DFT results

We ran r2SCAN on a neutral Sc vacancy (site 1 of 2) in YSc7N8 (Fm-3m) (32-atom cell) (remark: doubtful: the moment doesn't fit the electron count, so bands are partly filled on this k-mesh) and found that its total magnetic moment per cell is 1.891 μ_B and its maximum atom-resolved spin moment is 0.298 μ_B.